Computed values

Crystal; Case; Theory; Remark; Isotropic hyperfine interaction constant of the ¹⁷O nucleus [MHz]; ¹⁷O hyperfine coupling A_xx (smallest-magnitude principal value) [MHz]; Intermediate-magnitude ¹⁷O A-tensor principal component [MHz]; Largest-magnitude principal value of the ¹⁷O hyperfine tensor [MHz]
amorphous InGaZnO4 with a low mass density of 5.53 g cm⁻³; "O atom (neighbours Zn at 1.87 Å (which has 4 O), Zn at 1.89 Å (4 O), In at 2.12 Å (5 O); 2.62 Å from the defect) at interstitial H (charge 0; as H on metal; nearest metals Zn at 1.7 Å, In at 2.4 Å, Zn at 2.7 Å, Zn at 3.0 Å and Zn at 3.8 Å)"; LAK on r2SCAN geometries; "a learned potential made the glass; the structure isn't a minimum in HSE06; this form is never the stable one in HSE06"; -32.7; -9.0; -9.3; -79.9